We ran r²SCAN on an O atom (bonded to 1 Ga and 2 Zn; 3.50 Å from the defect) at an O vacancy (charge +2; the missing O was bonded to 2 In and 1 Zn; nearest metals In at 2.2 Å, In at 2.3 Å, Zn at 2.5 Å, Zn at 2.9 Å and Ga at 3.5 Å) in amorphous oxide with a metal composition of In:Ga:Zn = 2:1:2 (remark: such values missed their lab check; a learned potential made the glass) and found that its quadrupole coupling C_Q of ¹⁷O is 4.16 MHz and its field-gradient asymmetry η is 0.25. We ran HISS on iron on the gallium site with added hydrogen near the interface of a-SiO<sub>2</sub> on a-InGaZnO<sub>4</sub> (in the amorphous InGaZnO<sub>4</sub>, 2.6 Å away from interface 1) (remark: one site in one model; not checked against measurements) and found that its binding energy (positive if bound) relative to a free H atom (charge +1 before and after) is 5.28 eV, its binding energy (positive if bound) relative to a free H atom (charge 0 before and after) is 2.75 eV, its binding energy (positive if bound) relative to a free H atom (Fermi level at mid-gap of amorphous InGaZnO4) is 4.33 eV and its binding energy (positive if bound) relative to a free H atom (Fermi level at the CBM of amorphous InGaZnO4) is 2.75 eV. When a near-interface V_As in a pseudomorphic In<sub>0.5</sub>Ga<sub>0.5</sub>P/GaAs(001) heterostructure (interface 1, 4.9 Å into GaAs, 4×Ga coordination) is calculated with HSE (remark: one site in one model; a metastable level; this method missed its lab check), the vertical level above valence band of GaAs (charge +1 to 0) is 1.17 eV, the relaxation energy after the vertical transition (charge +1 to 0) is 0.41 eV, the vertical level above valence band of GaAs (charge 0 to +1) is 0.36 eV, the relaxation energy after the vertical transition (charge 0 to +1) is 0.39 eV and the mass-weighted displacement ΔQ between the charge states (+1/0) is 6.3 amu^½ Å. When loss of the CH<sub>3</sub>CH(CH<sub>3</sub>)NCHCHNC(CH<sub>3</sub>)CH<sub>3</sub> ligand from Ni(CH<sub>3</sub>CH(CH<sub>3</sub>)NCHCHNC(CH<sub>3</sub>)CH<sub>3</sub>)* to the Ni(111) surface, leaving Ni* is calculated with rev-vdW-DF2 (remark: DFT didn't follow the whole path), the Ni-N distance in the transition state (breaking bond) is 2.78 Å, the magnitude of the transition state's imaginary frequency (rigid slab) is 60 cm-1, the net Bader charge on the adsorbate in the transition state is -0.56 e and the zero-point correction to the forward barrier is -0.03 eV. When one impact of a neutral 50 eV Ar atom on (2×1)-reconstructed silicon (100) surface with one chlorine atom bonded to each dimer atom (incident at 55° from the normal, on a line that passes 0.91 Å from Cl 1.9 Å above the top and 1.65 Å from Si 1.2 Å below the top, slab at 0 K, depths below the host's highest atom, negative above it) is calculated with r2SCAN molecular dynamics (remark: one trajectory, not a mean), the depth of the projectile (at 344.4 fs) is -3.98 Å. When an O atom (bonded to 1 In, 2 Ga and 1 Zn at 1.90 to 2.39 Å) in amorphous oxide with a metal composition of In:Ga:Zn = 1:2:1 (non-defective cell, melt-quench realization 6) is calculated with HSE06 on r2SCAN geometries (remark: such values missed their lab check; a learned potential made the glass), the quadrupole coupling C_Q of ¹⁷O is 2.67 MHz. We ran r2SCAN ΔSCF on r2SCAN+rVV10 geometries on a surface O atom (bonded to H and 3 Mg, and to Hf of the adsorbate; donating 2 H bonds to O; 0.4 Å above the adsorbate-free surface's top heavy atom) beside intact adsorbed Hf(NMe2)4 on hydroxylated MgO(111), with 13.1 bridging OH per nm² (coverage 1.09 per nm²) (remark: its lab check passed, but had no case like this) and found that its core-level O 1s binding energy (from the vacuum level of the adsorbate-free surface, calibrated to one measured line) is 534.03 eV, its core-level O 1s binding-energy shift (relative to the substrate's own line) is 1.80 eV, its initial-state part of the O 1s shift (relative to the substrate's own line) is 1.78 eV and its final-state (screening) part of the O 1s shift (relative to the substrate's own line) is 0.02 eV. We ran ωB97M-V/SMD//B3LYP-D4 on the intermediate in the aqueous cleavage of the Si-O bond of SiF-O at a corner of the cube Si8O12, whose other corners bear H (a cluster model of SiO2) by HF with H3O⁺ (3 further explicit waters, etchant at 1 mol/L, its parts already together, associative path; at this point: adduct) and found that its Si-O Wiberg bond order (bond to the leaving group) is 0.61, its intrinsic atomic orbital charge on the central Si is 1.96 e and its intrinsic atomic orbital charge on the leaving O is -0.98 e. When a single Pd adatom at a B step (with a triangular microfacet) of Al(111) is calculated with GGA-PBEsol (remark: the same calculation in r2SCAN+rVV10 missed its lab check on barriers; the adatom is metastable, as it's lower once it enters or rearranges the surface), the hopping barrier on the upper terrace is 0.078 eV, the hopping barrier along the step's foot is 0.595 eV, the barrier for descending the step by a hop, from its upper edge is 0.586 eV, the Ehrlich-Schwoebel barrier by a hop (descent saddle less terrace saddle) is 0.497 eV, the barrier for descending the step by exchange, from its upper edge is 0.030 eV and the Ehrlich-Schwoebel barrier by exchange (descent saddle less terrace saddle) is -0.058 eV. We ran r2SCAN ΔSCF on an O atom (of a hydroxyl; neighbours In at 2.22 Å (which has 5 O), In at 2.30 Å (5 O), In at 2.44 Å (6 O); H at 0.975 Å; 0.98 Å from the defect) at two interstitial H from a split H2 (charge 0; as one H on metal and a hydroxyl; the metals nearest to either H are Zn at 1.7 Å, In at 2.1 Å, In at 2.6 Å, In at 2.8 Å and In at 2.9 Å) in amorphous ternary oxide containing indium and zinc in a mole ratio of 2 to 1 (remark: a learned potential made the glass) and found that its core-level O 1s binding-energy shift (relative to its element's mean in the defect-free film) is 1.61 eV. When MeOH adsorbed on bare NiO(100) (coverage 0.73 per nm², intact) is calculated with RPBE-D3//r2SCAN+rVV10 (remark: not checked against measurements; no Hubbard U), the adsorption energy (negative if bound) is -0.65 eV. We ran ωB97X-D3(BJ) on gaseous Cr(C2H4)(CO)4⁻ (doublet, anion of: tetracarbonyl(ethylene)chromium) and found that its shortest Cr-C distance (center to ligand) is 1.816 Å, its longest Cr-C distance (center to ligand) is 2.201 Å, its smallest C-Cr-C angle is 90 degrees, its largest C-Cr-C angle is 172 degrees, its smallest C-Cr-C2H4 angle is 89 degrees and its largest C-Cr-C2H4 angle is 166 degrees. When O out-diffusion at the Al/Rh-terminated RhAl(110) surface (O areal density 1.3 nm⁻², from the energetically preferred site 2.15–4.3 Å below the surface to that in the top 2.15 Å) is calculated with RPBE + harmonic transition-state theory on rescaled rev-vdW-DF2 geometries and vibrations (remark: not checked against measurements), the log10 of the rate constant in s⁻¹ (200 °C) is 11.0, the log10 of the rate constant in s⁻¹ (300 °C) is 11.4 and the log10 of the rate constant in s⁻¹ (400 °C) is 11.7. When the band of the symmetric Si-O stretch of O bonded to Mo and Si (mixed with the Si-O stretch of O bonded to Mo and Si; Mo-O stretch of O bonded to Mo and Si; one mode per cell) at the reacting site after the step O-H* + (O)2MoCl3* → (O)3MoCl2* + HCl (earlier: MoCl5 binds at O-H and loses Cl as HCl, then the grafted group loses Cl as HCl to another O-H) on amorphous SiO2 with 4.1 OH per nm² (1.5 nm² cell) is calculated with rev-vdW-DF2 (remark: such values missed their lab check in r2SCAN+rVV10; one small patch, and a learned potential made the glass; the product may have lower forms), the harmonic wavenumber is 946 cm-1. When solid Cr(C13H16)(CO)3 (C13H16 has SMILES C1=CC(Cc2ccccc2)CCC1) (molecular crystal, SG P21/c, 4 f.u./primitive cell) is calculated with rev-vdW-DF2 (remark: this method missed its lab check on differences between like compounds; this functional's sublimation energies depend on the pseudopotentials), the static sublimation energy (no vibrations) is 135.4 kJ/mol, the sublimation enthalpy at 298 K (estimated as the static energy minus 2RT) is 130.5 kJ/mol, the energy to separate the crystal into unrelaxed molecules is 138.5 kJ/mol and the energy change of a free molecule on relaxing from its shape in the crystal is -3.0 kJ/mol. We ran LAK ΔSCF on r2SCAN geometries on an In atom (with a share of the trapped electrons; neighbours O at 2.17, 2.20, 2.25 and 2.36 Å; nearest metal Ga at 2.66 Å; 4.73 Å from the defect) at an O vacancy holding one H (charge -1; as H on metal; the missing O was bonded to 1 In, 1 Ga and 1 Zn; nearest metals Zn at 1.5 Å, In at 2.1 Å, Ga at 2.5 Å, Zn at 3.3 Å and Zn at 3.4 Å) in amorphous In-Ga-Zn oxide (In:Ga:Zn = 5:1:3) (remark: not checked against measurements; a learned potential made the glass; it may ionize in a larger cell; metals trap two of the electrons, and in HSE06 such forms are almost never as stable as charge +1; without the cell's charged background, about 0.2 eV higher per unit of positive charge) and found that its core-level In 3d binding-energy shift (relative to its element's mean in the defect-free film) is -0.38 eV. We ran r²SCAN on an O atom (bonded to 2 In and 1 Ga; 3.72 Å from the defect) at an O vacancy (charge 0; the missing O was bonded to 4 In; nearest metals In at 1.8 Å, In at 2.0 Å, In at 2.4 Å, In at 2.7 Å and In at 3.6 Å) in amorphous oxide with a metal composition of In:Ga:Zn = 4:1:1 (remark: such values missed their lab check; a learned potential made the glass; it may ionize in a larger cell) and found that its quadrupole coupling C_Q of ¹⁷O is 5.58 MHz and its field-gradient asymmetry η is 0.25. When a lone Mn adatom on stepped Mg(0001) at the B step (triangular microfacet) is calculated with transition-state theory on r2SCAN+rVV10 (remark: this method missed its lab check on barriers; the prefactor is assumed, and may be tenfold off; only a scale, as the barrier is under 3 kT), the rate per path of descending the step by exchange (25 °C) is 6e+11 s⁻¹, the rate per path of descending the step by exchange (100 °C) is 6.7e+11 s⁻¹, the rate per path of descending the step by exchange (250 °C) is 7.6e+11 s⁻¹ and the rate per path of descending the step by exchange (400 °C) is 8.1e+11 s⁻¹. When a Ti atom (in Cl3Ti; bonded to 3 Cl, and to 2 O of the surface) of the adsorbed product of the step O-H* + TiCl4 → O-TiCl3* + HCl on hydroxylated bixbyite Y2O3(111), with 3.1 bridging OH per nm² (coverage 0.52 per nm²) is calculated with r2SCAN ΔSCF on r2SCAN+rVV10 geometries (remark: not checked against measurements; the product may have lower forms; less sure for a transition metal in a compound), the initial-state part of the Ti 2p3/2 shift (relative to Ti bonded to 4 Cl in gaseous TiCl4) is -3.23 eV. When Ge at the Σ9 symmetric tilt grain boundary with [1-10] tilt axis and (114) habit plane in fcc Rh (1 solute atom per 1.23 nm²) is calculated with GGA-PBEsol (remark: only its sign in r2SCAN was checked against measurements; the fracture surfaces are metastable), the Rice-Wang change in the work of separation per solute atom (negative if embrittling) (solute left where the cleavage finds it) is -1.10 eV. We ran DD-RSH-CAM on a substitutional niobium impurity at the aluminum site (Nb<sub>Al</sub>) in ordered AlSb<sub>0.75</sub>As<sub>0.25</sub> (P-43m) (ordered phase of the alloy) and found that its highest stable charge is 1 e. We ran RPBE ΔSCF on r2SCAN+rVV10 geometries on an Al atom (bonded to C and 2 Cl, and to O of the surface) of intact adsorbed AlMeCl2 on Ru(0001), with a quarter layer of O in hcp hollows (2×2) (coverage 0.99 per nm²) (remark: not checked against measurements) and found that its core-level Al 2p3/2 binding-energy shift (relative to Al bonded to C and 2 Cl in gaseous AlMeCl2, after adding the adsorbate-free surface's work function) is -2.19 eV. We ran PBEsol on HSE06 geometries on a substitutional tantalum impurity at the aluminum site (Ta<sub>Al</sub>) in alpha-aluminum(III) oxide (charge +1, spin 1/2, about C1 symmetry, nucleus: Ta with 6 O at 1.91 to 2.09 Å, part of the defect and with the most spin) and found that its net spin on the atom (in its Voronoi cell) is 0.681 electrons. When the reaction Ti-O + H2S → Ti-SH + H-O of one molecule with one Ti-O bond in a-TiO<sub>2</sub> (TS, one representative scissile bond (originally 2.17 Å), attacked Ti centre bound to 6 O, leaving-group O bound to 3 Ti at 102° and 112° to the scissile bond) is calculated with r2SCAN+rVV10 (remark: a learned potential made the glass; other bonds change too; the attacked bond doesn't fully break), the Bader charge of the attacked Ti is 2.24 e, the Bader charge of the leaving O is -1.20 e, the Bader charge of the molecule's S is -0.33 e and the Bader charge of the transferred H is 0.36 e. When a silicon–fluorine defect pair (Si<sub>Hf</sub>–F<sub>O</sub>) in hafnium(IV) silicate (HfSiO<sub>4</sub>) (I4<sub>1</sub>/amd) (charge +2, spin 1/2, about C1 symmetry, nucleus: Si with 5 O at 1.69 to 1.93 Å and 1 Si at 2.52 Å, part of the defect, 3.15 Å from the atom with the most spin) is calculated with PBEsol on HSE06 geometries, the net spin on the atom (in its Voronoi cell) is -0.002 electrons. When the aqueous cleavage of the Si-Ge bond of Si(OH)F2-GeH3 (a cluster model of SiGe) by OH⁻ (3 further explicit waters, etchant at 1 mol/L, associative path) is calculated with PBE0-D3(BJ)/SMD//B3LYP-D4 (remark: this method missed its lab check; ωB97M-V's barriers for Ge and SiGe are far above those from measured etch rates), the Gibbs energy barrier at 25 °C (largest rise from the reactants or any minimum reached first) is 47.6 kJ/mol and the log10 of the Eyring rate per bond in s⁻¹ (25 °C, 1 mol/L of etchant) is 4.4. When a vacancy of In next to interstitial H in InGaZnO4 (P2/m) (with its cations ordered, on the In site with 6 O neighbours at a mean 2.19 Å, net spin 1 μB at charge +1 and 0 μB at charge 0) is calculated with HSE (remark: one charge is never the lowest (negative U); such barriers missed their lab check, and real ones can be far lower), the classical capture barrier from the configuration-coordinate curves (electron capture at charge +1) is 0.00 eV, the Marcus capture barrier (electron capture at charge +1) is 0.00 eV, the classical capture barrier from the configuration-coordinate curves (hole capture at charge 0) is 0.00 eV and the Marcus capture barrier (hole capture at charge 0) is 0.00 eV. We ran HISS on Al on Hf's site in HfZrO4 (Pc) (net spin 2 μB at charge +1 and 1 μB at charge 0) (remark: the same atoms are lower as another defect; such values missed their lab check) and found that its vertical emission energy if radiative (electron capture at charge +1) is 4.09 eV. We ran r2SCAN+rVV10 on the etch step *Al + *OH + HCl(g) + H2O(g) → *Al-Cl + H2O(g) + H2O(g) (HCl turning OH into H2O, with H2O as the proton's relay) on AlN(10-10) passivated with a single OH on every outermost Al and a single H on every outermost N (simulation cell of 0.93 nm²) (remark: the surface is metastable, as it has a lower form) and found that its length of the new Al-Cl bond in the product is 2.16 Å. When an ordered monolayer of the carboxylic acid C13H10O2 (R-COOH → RCOO* + ½ H2, R = biphenyl-4-yl) on clean Ta(110) single-crystal surface (5.21 molecules/nm², 2 per cell) is calculated with BEEF-vdW on rev-vdW-DF2 geometries (remark: this kind of calculation missed its lab check; such changes were mostly too negative; a carboxylate has bent over, and binds through its carbon too), the change in work function on coating is -1.43 eV. When an O vacancy near the interface of SiO<sub>2</sub> on the polar faces of 4H-SiC (3.5 Å into the amorphous SiO2 from interface 1, the Si face, (0001), of 4H-SiC against SiO2, total charge 0, reaction: Si-Si + HF → Si-F + H-Si) is calculated with RPBE (remark: one path at one site in one model; only one step of a longer route, starting from an intermediate; not checked against measurements), the forward barrier is 0.77 eV, the reverse barrier is 2.87 eV and the reaction energy (final less initial state) is -2.10 eV. We ran rev-vdW-DF2 with HSE06 band edges on a substitutional platinum impurity at the tin site (Pt<sub>Sn</sub>) in rutile tin(IV) oxide (P4<sub>2</sub>/mnm) (chemical potentials referenced to the elemental phases) (remark: not checked against measurements) and found that its formation energy with Fermi level in mid gap is 3.61 eV and its most stable charge with Fermi level in mid gap is 0.00 e.